compound & symmetry & theory & net moment [μB per atom] & measured \\
\hline
PdCo & R-3m & DFT-PBEsol & 1.07 & PdCo (Fm-3m): saturation moment per atom = 1.16 μB (extrapolated to 0 K and infinite field, magnetic induction) \\